Calculated properties

Crystal; Case; Method; Remark; Result
SO2/hydroxylated anatase TiO2(001), terminal OH density 4.7 nm⁻²; associative (non-dissociative) adsorption at 0.78 nm⁻²; r²SCAN+rVV10; "not checked against measurements; the real surface's reconstruction is left out"; adsorption energy E_ads (negative = exothermic) -0.53 eV
HfI4/H(1 ML, fcc)/Ru(0001); associative (non-dissociative) adsorption at 0.99 nm⁻²; r²SCAN+rVV10; not checked against measurements; adsorption energy E_ads (negative = exothermic) -0.71 eV
MeCHO adsorbed on β-Si3N4(0001) with 6.0 NH2 and 6.0 NH per nm²; associative (non-dissociative) adsorption at 0.67 nm⁻²; ωB97M-V//r²SCAN+rVV10; "not checked against measurements; at best metastable, as a reacted form is lower in r2SCAN+rVV10"; adsorption energy E_ads (negative = exothermic) -0.43 eV
CH3CH2CH3 on Si-terminated NiSi2(111); -; RPBE//rev-vdW-DF2; the same calculation in rev-vdW-DF2 missed its lab check; "E_ads (negative if bound) 0.15 eV; formation energy relative to CH4(g) and H2(g) 1.76 eV"
ZrCl4 adsorbed on bare Al(111); coverage 0.91 per nm², intact; vdW-DF2; the same calculation in r2SCAN+rVV10 missed its lab check; adsorption energy E_ads (negative = exothermic) -0.62 eV
benzotriazole adsorbed on hydroxylated monoclinic HfO2(-111), with 2.3 terminal OH and 2.3 bridging OH per nm²; associative (non-dissociative) adsorption at 0.76 nm⁻²; rev-vdW-DF2//r²SCAN+rVV10; not checked against measurements; adsorption energy E_ads (negative = exothermic) -1.56 eV
SiH3Cl on the silicon-terminated (021) surface of C49-phase TiSi2 (lattice parameters a < c < b); -; rev-vdW-DF2; this method missed its lab check; "E_ads (negative if bound) -0.41 eV; formation energy w.r.t. SiH4(g) + HCl(g) + H2(g) -1.16 eV"
Si2Cl6 on the fully Si–CH3 terminated Si(111) surface; associative (non-dissociative) adsorption at 0.87 nm⁻²; rev-vdW-DF2//r²SCAN+rVV10; not checked against measurements; adsorption energy E_ads (negative = exothermic) -0.36 eV
Mo(CO)6 adsorbed on bare bixbyite Y2O3(111); coverage 0.52 per nm², intact; ωB97M-V//r²SCAN+rVV10; not checked against measurements; adsorption energy E_ads (negative = exothermic) -1.95 eV
SiH4 adsorption on GaN(10-10) bearing Ga–OH and N–H terminations, one per top atom; associative (non-dissociative) adsorption at 1.01 nm⁻²; ωB97M-V//r²SCAN+rVV10; not checked against measurements; adsorption energy E_ads (negative = exothermic) -0.36 eV
C6H6/W(110); -; optB88-vdW//rev-vdW-DF2; the same calculation in rev-vdW-DF2 missed its lab check; "E_ads (negative if bound) -2.29 eV; formation energy relative to CH4(g) and H2(g) 3.99 eV"
MoCl5 adsorbed on CH3-precovered Mo(110) with 3.6 CH3 per nm²; cell cross-section 1.12 nm^2; rev-vdW-DF2; "this method missed its lab check on clean surfaces; a bond is so stretched that an adsorbate may be little more than its pieces; an adsorbed state may be short-lived; it may split as it lands"; "E_ads (negative if bound) -6.24 eV; coverage-induced change in adsorption energy from the clean surface (positive if weaker) 0.09 eV"
BuSH adsorbed on α-cristobalite SiO2(101) with 4.9 single silanols per nm²; associative (non-dissociative) adsorption at 0.61 nm⁻²; ωB97M-V//r²SCAN+rVV10; the same calculation in r2SCAN+rVV10 missed its lab check; adsorption energy E_ads (negative = exothermic) -0.73 eV
CHF3 adsorption on Ge(100)-2×1 with a single H on each atom of every dimer; associative (non-dissociative) adsorption at 0.78 nm⁻²; RPBE-D3//r²SCAN+rVV10; not checked against measurements; adsorption energy E_ads (negative = exothermic) -0.13 eV
C2H4 surface species on tetragonal MoSi2(110) with Mo and Si in the outermost layer; -; rev-vdW-DF2; this method missed its lab check; "E_ads (negative if bound) -1.25 eV; formation energy relative to CH4(g) and H2(g) 1.10 eV"
Hacac adsorbed on Al/Rh-terminated RhAl(110); Hacac: acetylacetone (enol); optB88-vdW//rev-vdW-DF2; the same calculation in rev-vdW-DF2 missed its lab check; "E_ads (negative if bound) -1.22 eV; formation energy w.r.t. CH4(g) + H2O(g) + H2(g) 4.01 eV"
O2/Ni(111); -; rev-vdW-DF2; this method missed its lab check; "E_ads (negative if bound) -1.67 eV; formation energy relative to H2O(g) and H2(g) 3.18 eV"
fluorinated wz-ZnO(10-10) (11.9 F/nm²) with adsorbed B2H6; associative (non-dissociative) adsorption at 0.75 nm⁻²; RPBE-D3//r²SCAN+rVV10; "not checked against measurements; the surface is metastable, as it has a lower form; at best metastable, as a reacted form is lower in r2SCAN+rVV10"; adsorption energy E_ads (negative = exothermic) -0.31 eV
ZnEt2 adsorbed on fluorinated bixbyite In2O3(111), with 10.1 F per nm²; associative (non-dissociative) adsorption at 0.56 nm⁻²; rev-vdW-DF2//r²SCAN+rVV10; "not checked against measurements; the gap nearly closes, so it's sensitive to the cell and method; one of several forms of this termination; at best metastable, as a reacted form is lower in r2SCAN+rVV10"; adsorption energy E_ads (negative = exothermic) -1.42 eV
diethylzinc on clean Cu(111); associative (non-dissociative) adsorption at 0.67 nm⁻²; rev-vdW-DF2; "the same calculation in r2SCAN+rVV10 missed its lab check; at best metastable, as a reacted form is lower in r2SCAN+rVV10"; adsorption energy E_ads (negative = exothermic) -0.83 eV
H* on clean α-MoO3(010); areal density of adsorbates: 0.77 nm⁻²; rev-vdW-DF2//r²SCAN+rVV10; not checked against measurements; "adsorption energy E_ads (negative = exothermic) -2.99 eV; adsorption energy referenced to half a gas-phase H2 molecule -0.56 eV"
acetic acid adsorbed on fluorinated rutile SnO2(110), with 4.7 terminal F and 4.7 bridging F per nm²; coverage 0.78 per nm², intact; rev-vdW-DF2//r²SCAN+rVV10; "not checked against measurements; depends on the slab's thickness"; adsorption energy E_ads (negative = exothermic) -0.74 eV
Co(CO)3(NO) adsorbed on fluorinated α-Al2O3(0001), with 15.3 bridging F per nm²; coverage 0.73 per nm², intact; ωB97M-V//r²SCAN+rVV10; not checked against measurements; adsorption energy E_ads (negative = exothermic) -0.41 eV
iPrOH adsorbed on Ir(111), with a quarter layer of O in fcc hollows (2×2); associative (non-dissociative) adsorption at 0.98 nm⁻²; rev-vdW-DF2; not checked against measurements; adsorption energy E_ads (negative = exothermic) -1.01 eV
SiH3CH2CHCH2 adsorbed at the (011) face of PtSi with Si termination (axis convention b < a < c); -; rev-vdW-DF2; this method missed its lab check; "E_ads (negative if bound) -1.70 eV; formation energy w.r.t. CH4(g) + SiH4(g) + H2(g) 1.34 eV"
SiMe4 adsorbed on bare monoclinic ZrO2(-111); associative (non-dissociative) adsorption at 0.75 nm⁻²; rev-vdW-DF2//r²SCAN+rVV10; not checked against measurements; adsorption energy E_ads (negative = exothermic) -0.52 eV
AlH2(acac) adsorbed on Al-terminated RuAl(100); acac: acetylacetonate; RPBE//rev-vdW-DF2; the same calculation in rev-vdW-DF2 missed its lab check; "E_ads (negative if bound) -1.44 eV; reaction energy to form it from solid aluminum and gaseous CH4, H2O and H2 3.75 eV"
H2S on clean monoclinic WO3(001); associative (non-dissociative) adsorption at 0.92 nm⁻²; HSE06-D3//r²SCAN+rVV10; not checked against measurements; adsorption energy E_ads (negative = exothermic) -0.90 eV
HCl adsorbed on Ni/Si-terminated NiSi(111) precovered with 2.6 Si per nm²; 1.16 nm² cell; r²SCAN+rVV10//rev-vdW-DF2; the same calculation in rev-vdW-DF2 missed its lab check on clean surfaces; "E_ads (negative if bound) -0.25 eV; coverage-induced change in adsorption energy from the clean surface (positive if weaker) 0.04 eV"
octafluorocyclobutane adsorbed on bare TiN(100); associative (non-dissociative) adsorption at 0.86 nm⁻²; rev-vdW-DF2; "the same calculation in r2SCAN+rVV10 missed its lab check; at best metastable, as a reacted form is lower in r2SCAN+rVV10"; adsorption energy E_ads (negative = exothermic) -0.34 eV
SiHCl3 adsorbed on Si-terminated MnP-type RhSi(011) (axes b < a < c); -; RPBE//rev-vdW-DF2; the same calculation in rev-vdW-DF2 missed its lab check; "E_ads (negative if bound) 0.23 eV; formation energy w.r.t. HCl(g) + SiH4(g) + H2(g) -1.91 eV"
SiH3N(C(CH3)(NCH(CH3)2))(CH(CH3)2) adsorbed on the mixed Co/Si termination of CoSi2(110); -; r²SCAN+rVV10//rev-vdW-DF2; "the same calculation in rev-vdW-DF2 missed its lab check; some starts fell apart, so it may be short-lived"; "E_ads (negative if bound) -0.80 eV; formation energy ΔEf with respect to gaseous CH4, NH3, SiH4 and H2 6.60 eV"